Calculated properties

* rhombohedral LaNiZnGe (R3m, #160): PET-OMat-S (machine-learned potential) formation energy from the elements -0.48 eV/atom
* monoclinic La2Zn3Al (Cm, #8): SG4 formation energy from the elements -0.38 eV/atom
* tetragonal VNi2Si3 (P-4m2, #115): RPA@r2SCAN formation energy from the elements -0.25 eV/atom
* cubic CdLu3N (Pm-3m, #221): GGA-PBEsol formation energy from the elements -0.93 eV/atom
* rhombohedral In4Al3PAs6 (R3m, #160): r²SCAN formation energy from the elements -0.47 eV/atom
* CsLiTeBr4Cl2 (C2): DFT-LDA formation energy from the elements -1.30 eV/atom
* rhombohedral ordered InP0.4Sb0.6 (R3m, #160): GAM formation energy from the elements 0.01 eV/atom
* orthorhombic TaMo3Ni2 (Fmm2, #42): GGA-PBEsol formation energy from the elements -0.04 eV/atom
* NaHSe (R3m): MACE-MPA-0 (machine-learned potential) formation energy from the elements -0.63 eV/atom; vs experiment: NaHSe (II, R-3m): formation enthalpy -27.8 kcal/mol
* trigonal Sc2TiN3 (P-3m1, #164): rMS-RPBEl formation energy from the elements -1.75 eV/atom
* hexagonal Ti4C2SbTe (P-6m2, #187): r²SCAN formation energy from the elements -0.83 eV/atom
* Ti2MoAl2 (C2/m): PET-MAD-S 1.6 (machine-learned potential) formation energy from the elements -0.31 eV/atom
* orthorhombic LuSc2InN4 (Pmmm, #47): PET-OMat-S (machine-learned potential) formation energy from the elements -1.37 eV/atom
* tetragonal Ta2MoPd (P4/mmm, #123): vdW-DF2 formation energy from the elements -0.17 eV/atom
* hexagonal Ti6RhTe2 (P-62m, #189): r²SCAN formation energy from the elements -0.55 eV/atom
* TaNbAs2P2 (Cm): r²SCAN formation energy from the elements -0.65 eV/atom